| Compound | Case | Theory | Remark | Result |
|---|---|---|---|---|
| initially bare Si(100), with buckled dimers (p(2×2)), then modified (added H: 13.5 per nm²) | recoil ejection of SiH3 from the surface, kick along the outward normal to the group SiH3 as a whole, which has 1 Si-Si bond to the surface and whose Si lies 0.90 Å below the highest atom, 1.18 nm² cell at 0 K | RPBE on r2SCAN geometries | the same calculation in r2SCAN missed its lab check on differences between elements' cohesive energies | unrelaxed removal energy of neutral SiH<sub>3</sub> (all atoms fixed) 2.66 eV |
| α-cristobalite SiO2(101) with 4.9 Si-CH3 per nm² | recoil ejection of O from the surface, kick along the outward normal to the O atom, which has 2 O-Si bonds to the surface and lies 2.45 Å below the highest atom, 1.63 nm² cell at 0 K | RPBE on r2SCAN geometries | not checked against measurements | single-point removal energy of neutral O with no geometry optimization 8.77 eV |
| fluorinated monoclinic HfO2(001), with 7.6 bridging F per nm² | recoil ejection of HfF from the surface, kick along the outward normal to the group HfF as a whole with ligands that it shared with its neighbours, which has 4 Hf-O, 1 Hf-F and 1 F-Hf bonds to the surface and whose Hf lies 1.13 Å below the highest atom, 1.06 nm² cell at 0 K | r2SCAN+rVV10 on r2SCAN geometries | not checked against measurements | unrelaxed removal energy of neutral HfF (all atoms fixed) 21.08 eV |
| (0001) surface of β-Si<sub>3</sub>N<sub>4</sub> bearing 6.0 NH<sub>2</sub> and 6.0 NH per nm² | recoil ejection of NH from the surface, outward momentum normal to the surface imparted to the entire NH moiety, attached via 2 N–Si bonds with its N lying 2.35 Å beneath the topmost atom, 1.50 nm² simulation cell, 0 K | PBEsol on r2SCAN geometries | not checked against measurements | unrelaxed removal energy of neutral NH (all atoms fixed) 7.71 eV |